Computed values

Compound	Symmetry	Method	Polycrystalline transverse sound velocity [km/s]	Debye temperature from elastic constants [K]
monoclinic ZnBr$_{3}$	C2	DFT-PBEsol	1.014	104.1